Computed values

Crystal  System  Functional  Remark  Result
amorphous mixed oxide of indium, gallium and zinc in the atomic proportions 5:1:6  Zn atom (bonded to 5 O; 3.00 Å from the defect) at interstitial H (charge -1; as H on metal; nearest metals Zn at 1.6 Å, In at 2.0 Å, Zn at 3.0 Å, Ga at 3.1 Å and Zn at 3.2 Å)  DFT (r2SCAN)  such values missed their lab check; a learned potential made the glass; usually not the lowest form at this charge  C_Q(⁶⁷Zn) -12.7 MHz; EFG asymmetry parameter η 0.32
the gas-phase dissociation CHFClI → CFClI + H  -  r2SCAN-D4//ωB97X-D3(BJ)  not checked against measurements  bond dissociation energy at 0 K 3.80 eV
gaseous MoCl2(NCMe)2⁻  quartet, anion of: bis(acetonitrile)dichloromolybdenum  ωB97X-D3(BJ)  a ground state's spin is unsure; the ion is at best metastable  Mo–Cl interatomic distance (central atom to ligand) 2.462 angstrom; Mo–N interatomic distance (central atom to ligand) 2.061 angstrom; Cl–Mo–Cl interatomic angle 180 deg; angle Cl-Mo-N 90 deg; N–Mo–N interatomic angle 180 deg
bare Cu(111)  butyl(dimethylamino)dimethylsilane adsorbed, 1.48 nm² cell  r2SCAN+rVV10  -  shortest adsorbate–surface N–Cu distance (N of the adsorbate, Cu of the surface) 2.30 angstrom; percentage elongation of the most stretched Si-N bond of the adsorbate 4 %; Q<sub>Bader</sub>(adsorbate) -0.01 e